First-principles data

The reaction O-H* + GaCl3 → O-GaCl2* + HCl at a full inhibitor layer of aniline (bound by aniline + OH* → C6H6N* + H2O; 4.2 per nm²) on amorphous HfO₂ with 6.7 OH/nm² (1.19 nm² supercell, gas pressure 10 Pa) was studied in transition-state theory on r²SCAN+rVV10 (remark: not checked against measurements; one patch of a glass that a learned potential made; with estimated vibrations), where its base-10 logarithm of the per-site net rate in s⁻¹ at 150 °C, assuming no competing reactions equals -6.7, its base-10 logarithm of the per-site net rate in s⁻¹ at 250 °C, assuming no competing reactions equals -5.6 and its base-10 logarithm of the per-site net rate in s⁻¹ at 350 °C, assuming no competing reactions equals -4.8.
SiH3(NSi2H6) adsorbed on a full inhibitor layer of aniline (bound by aniline → C6H6N* + ½ H2; 5.4 per nm²), less one molecule per cell, on bare Cu(111) surface (1.48 nm² supercell, gas pressure 10 Pa) was studied in transition-state theory on rev-vdW-DF2//r²SCAN+rVV10 (remark: not checked against measurements; with estimated vibrations), where its log10 of the fractional coverage of physisorbed or chemisorbed intact molecules in equilibrium with the gas at 250 °C, not counting reactions equals -9.7.
The reaction Ru(EtCp)2 → C14H17Ru* + H* (by C-H scission; Ru(EtCp)2 = bis(ethylcyclopentadienyl)ruthenium) at a full inhibitor layer of (dimethylamino)dimethyl(octyl)silane (bound by SiMe2(nOct)(NMe2) → SiC12H28N* + ½ H2; 1.9 per nm²), less one molecule per cell, on bare Ru(0001) (1.57 nm² cell, gas at 10 Pa) was studied in transition-state theory on rev-vdW-DF2//r²SCAN+rVV10 (remark: not checked against measurements; the reference layer relaxed to a lower form; with estimated vibrations), where its Arrhenius activation energy at 250 °C, relative to the adsorbed state equals 0.77 eV, its base-10 logarithm of the unimolecular rate constant from the adsorbed state in s⁻¹ at 250 °C equals 5.4, its log kb (base 10, backward reaction, s⁻¹) at 250 °C equals 5.7 and its log10 of the reaction probability at 250 °C equals -2.7.
An inhibitor layer of aniline (bound by aniline → C6H6N* + ½ H2) on W(110)-(2×1)-O (0.5 ML, threefold hollow sites) (slab cell with a surface area of 1.70 nm²) was studied in r²SCAN+rVV10 (remark: this method missed its lab check on layers' densities and losses), where its stepwise reaction energy per added molecule for a coverage increase from 0 to 0.6 molecules/nm² equals -1.37 eV.
The reaction Mo(CO)6 → Mo(CO)5* + CO* at a full inhibitor layer of butanoic acid (bound by nPrCOOH → C4H7O2* + ½ H2; 5.6 per nm²) on clean (100) surface of TiN (slab cell with a surface area of 1.78 nm²) was studied in optB88-vdW//r²SCAN+rVV10 (remark: not checked against measurements; from a constrained structure, not a true saddle; its electronic state is in doubt), where its transition-state energy relative to the separated reactants equals 4.35 eV, its activation barrier from the adsorbed state equals 4.96 eV and its ΔETS = ETS(with inhibitor) − ETS(without inhibitor), best site on each surface equals 5.16 eV.
TiI4 adsorbed on a full inhibitor layer of (dimethylamino)trimethylsilane (bound by SiMe3(NMe2) + H* → SiC3H9* + C2H7N; 0.7 per nm²) on SiOCH model surface of methylated a-SiO₂ (2.8 Si-CH₃/nm², 1.4 OH/nm²) (slab cell with a surface area of 1.45 nm²) was studied in optB88-vdW//r²SCAN+rVV10 (remark: not checked against measurements; one patch of a glass that a learned potential made; the slab may have a lower form), where its non-dissociative adsorption energy (negative if bound) equals -0.83 eV.
The reaction [C4H9S]* + Mo(CO)6 → [C4H9S]Mo(CO)5* + CO at a full inhibitor layer of butanethiol (bound by BuSH → C4H9S* + ½ H2; 5.9 per nm²) on bare Mo(110) surface (1.54 nm² supercell, gas pressure 10 Pa) was studied in transition-state theory on optB88-vdW//r²SCAN+rVV10 (remark: not checked against measurements; a structure isn't fully relaxed; from a constrained structure, not a true saddle; with estimated vibrations), where its base-10 logarithm of the unimolecular rate constant from the adsorbed state in s⁻¹ at 250 °C equals -42.4.